Ag3 Cu3 P2 S8 (P1) by r²SCAN → one-dimensional root-mean-square displacement of phosphorus at 0 K 4.6 pm, one-dimensional root-mean-square displacement of phosphorus at 300 K 8.7 pm, one-dimensional root-mean-square displacement of sulfur at 0 K 5.2 pm, one-dimensional root-mean-square displacement of sulfur at 300 K 10.7 pm, one-dimensional root-mean-square displacement of copper at 0 K 5.5 pm, one-dimensional root-mean-square displacement of copper at 300 K 13.3 pm
CuCrHfS₄ (copper chromium hafnium sulfide) (Imma) by r²SCAN → rms vibrational amplitude of Cu in the a direction at 298 K 0.099 Å, Cu rms displacement from equilibrium along b, ⟨u_b²⟩^(1/2), at 298 K 0.102 Å, rms thermal displacement of Cu atoms parallel to c at 298 K 0.105 Å, rms vibrational amplitude of Cr in the a direction at 298 K 0.075 Å, Cr rms displacement from equilibrium along b, ⟨u_b²⟩^(1/2), at 298 K 0.078 Å, rms thermal displacement of Cr atoms parallel to c at 298 K 0.080 Å
Rb2NaCoF6 (Immm) by r2SCAN+U → formation energy -2.78 eV per atom
Ba₂CrTaS₆ (barium chromium tantalum sulfide) (R-3m) by r²SCAN → convex hull distance ΔE_hull 29 meV per atom, energy of cohesion 4.99 eV per atom, mass density 5.03 g/cm³, SOC-corrected formation energy -1.668 eV per atom